Ga vacancy near the Al$_{2}$O$_{3}$/Ga-terminated GaAs(001) interface, 9.0 Å into the GaAs from interface 2, the lower cation-terminated (001) face of GaAs against Al2O3, at a site bonded to 4 As by r2SCAN (remark: one site in one model; the defect moves or rebonds away from this site; not converged with the cell's size; the same calculation in HSE06 missed its lab check) -> effective correlation energy U (charge 0) -0.97 eV, effective correlation energy U (charge -1) 0.54 eV
an O vacancy near the interface of Al2SiO5 on GaN(0001), 1.1 Å into the amorphous Al2SiO5 from interface 2, the N face, (000-1), of GaN against Al2SiO5, at a site bonded to 2 Al + 1 Si by r2SCAN (remark: one site in one model; a lower structure may be missing; the same calculation in HSE06 missed its lab check) -> effective correlation energy U (charge +1) -1.15 eV
an O vacancy near the interface of SiO2 on 4H-SiC(1-100), 2.0 Å into the amorphous SiO2 from interface 1, at a site bonded to 2 Si by HSE06 (remark: one site in one model; a nearby site is lower; a lower state of another sort isn't counted; this method missed its lab check) -> effective correlation energy U (charge +1) -0.60 eV
interstitial oxygen close to the interface of m-HfO$_{2}$(001) with amorphous SiO$_{2}$, 2.2 Å into the monoclinic HfO2 from interface 1, bonded to 2 Hf + 1 O at charge +2, bonded to 2 Hf + 1 Si at charge -2 by HISS (remark: one site in one model; the defect moves or rebonds away from this site; not converged with the cell's size; its depth differs with its charge; the same calculation in HSE06 missed its lab check) -> effective correlation energy U (charge +1) 0.94 eV, effective correlation energy U (charge 0) 0.54 eV, effective correlation energy U (charge -1) -0.99 eV
C_i near the Al$_{2}$O$_{3}$/4H-SiC(0001) interface, 1.1 Å into the amorphous Al2O3 from interface 1, the Si face, (0001), of 4H-SiC against Al2O3, bonded to 1 Al + 2 O at charge +2, bonded to 3 Al + 1 O at charge -2 by HISS (remark: one site in one model; includes a wider rearrangement of the stack; the defect moves or rebonds away from this site; not converged with the cell's size; its depth differs with its charge; the same calculation in HSE06 missed its lab check) -> effective correlation energy U (charge -1) -0.83 eV
near-interface V_Ge in a SiO$_{2}$/Si$_{0.75}$Ge$_{0.25}$(110) stack (Si$_{0.75}$Ge$_{0.25}$ strained to the Si lattice), 4.6 Å into the Si0.75Ge0.25 from interface 2, at a site bonded to 4 Si by TASK (remark: one site in one model; a nearby site is lower; a lower state of another sort isn't counted; includes a wider rearrangement of the stack; the carrier is trapped on other atoms nearby; its rebonding leaves an atom further out short of a bond; the same calculation in HSE06 missed its lab check) -> effective correlation energy U (charge -1) -3.24 eV
near-interface Ga vacancy, SiO$_{2}$ on the polar faces of Al$_{0.25}$Ga$_{0.75}$N, 0.8 Å into the Al0.25Ga0.75N from interface 1, the metal face, (0001), of Al0.25Ga0.75N against SiO2, at a site bonded to 3 N + 1 O by TASK (remark: one site in one model; includes a wider rearrangement of the stack; not converged with the cell's size; the same calculation in HSE06 missed its lab check) -> effective correlation energy U (charge 0) -0.19 eV, effective correlation energy U (charge -1) -0.52 eV, effective correlation energy U (charge -2) 1.11 eV
O_i near the a-SiO$_{2}$/a-InGaZnO$_{4}$ interface, 1.2 Å into the amorphous InGaZnO4 from interface 1, bonded to 1 In + 1 O at charge +2, bonded to 2 Ga + 1 In at charge -2 by HSE06 (remark: one site in one model; the defect moves or rebonds away from this site; not converged with the cell's size; this method missed its lab check) -> effective correlation energy U (charge -1) -0.82 eV
gallium vacancy in the vicinity of the interface between a pseudomorphic Al$_{0.25}$Ga$_{0.75}$N layer and GaN(0001), 3.6 Å into the GaN from interface 1, the Ga face, (0001), of GaN against Al0.25Ga0.75N, at a site bonded to 4 N by HSE06 (remark: one site in one model; a broken-symmetry spin state; this method missed its lab check) -> effective correlation energy U (charge 0) 0.67 eV
an O vacancy near the interface of amorphous La2O3 on amorphous HfO2, 1.3 Å into the amorphous HfO2 from interface 1, at a site bonded to 3 Hf + 1 La by TASK (remark: one site in one model; not converged with the cell's size; the same calculation in HSE06 missed its lab check) -> effective correlation energy U (charge -1) -0.04 eV
near-interface oxygen vacancy in a-ZrO$_{2}$/a-SiO$_{2}$, 0.6 Å into the amorphous ZrO2 from interface 2, at a site bonded to 1 Si + 2 Zr by HISS (remark: one site in one model; a nearby site is lower; a lower state of another sort isn't counted; includes a wider rearrangement of the stack; not converged with the cell's size; the same calculation in HSE06 missed its lab check) -> effective correlation energy U (charge 0) 2.23 eV
V_O near the interfaces of an Al$_{2}$O$_{3}$/SiO$_{2}$ bilayer on Si(001), 1.4 Å into the amorphous SiO2 from interface 4, the lower (001) face of Si against SiO2, at a site bonded to 2 Si by TASK (remark: one site in one model; includes a wider rearrangement of the stack; the same calculation in HSE06 missed its lab check) -> effective correlation energy U (charge +1) -1.49 eV
Al vacancy near the interface of Si$_{3}$N$_{4}$ on the polar faces of Al$_{0.25}$Ga$_{0.75}$N, 1.4 Å into the Al0.25Ga0.75N from interface 2, the N face, (000-1), of Al0.25Ga0.75N against Si3N4, at a site bonded to 4 N by HISS (remark: one site in one model; includes a wider rearrangement of the stack; not converged with the cell's size; a broken-symmetry spin state; the same calculation in HSE06 missed its lab check) -> effective correlation energy U (charge -1) 0.43 eV
N on Si's site near the interface of pseudomorphic Si0.75Ge0.25 on Si(001), 2.4 Å into the Si0.75Ge0.25 from interface 1, at a site bonded to 4 Si by r2SCAN (remark: one site in one model; the same calculation in HSE06 missed its lab check) -> effective correlation energy U (charge 0) 0.49 eV
In_i near the a-Al$_{2}$O$_{3}$/a-InGaZn$_{4}$O$_{7}$ interface, 4.5 Å into the amorphous Al2O3 from interface 2, bonded to 6 O at charge +3, bonded to 1 Al + 1 O at charge +1 by r2SCAN (remark: one site in one model; the same calculation in HSE06 missed its lab check) -> effective correlation energy U (charge +2) -1.00 eV
interstitial oxygen in amorphous indium gallium oxide (In:Ga = 1:1), at a site where it rests at charge 0 as a peroxide ion, with O bonded to Ga at 1.94 Å, In at 2.27 Å, and O bonded to Ga at 1.89 Å, Ga at 2.07 Å by HSE06 (relaxed in HSE06) (remark: a learned potential made the glass; not checked against measurements, and a related check on crystals missed; one site in one model) -> effective correlation energy U -0.98 eV